Computed values

## Ge$_3$H, 2D form, with Br for the outermost H
WC results
ionization potential (IP): 5.40 eV